Computed values

titanium(III) oxyfluoride (TiOF) in P4<sub>1</sub>2<sub>1</sub>2 was studied in r²SCAN+U, where its density of states effective mass for electrons equals 4.4 m_0, its N<sub>C</sub> (300 K) equals 2.3e+20 per cm³, its energy offset of the next same-spin conduction band equals 0.00 eV, its energy separation to the opposite-spin conduction band minimum equals 0.66 eV, its effective mass of a hole (m*<sub>h</sub>) equals 16 m_0 and its hole DOS mass m<sub>dh</sub> equals 24 m_0. CaInSn2 in P4/mmm was studied in DFT-r2SCAN, where its number of 5p electrons per tin atom in filled states equals 2.8 and its centre of gravity of the occupied Sn 5p states with respect to the Fermi energy equals -2.65 eV. Y2MgZn7 in P-4m2 was studied in DFT-r2SCAN, where its Y 4d contribution to N(E<sub>F</sub>) in states per eV per Y atom equals 1.35 and its Zn 3d contribution to N(E<sub>F</sub>) in states per eV per Zn atom equals 0.011. Within DFT-r2SCAN, Zr3Nb2Ge3 in P63/mcm is found to have an unscreened Drude ħω_p of 2.71 eV, a smallest principal value of unscreened ħω_p of 2.01 eV, a lowest-energy plasmon of 18.70 eV, an opaque-surface solar absorptance α<sub>sol</sub> of 46 %, a daylight transmission at 10 nm thickness of 21 % and a spectral width of the hyperbolic regime of 0.00 eV.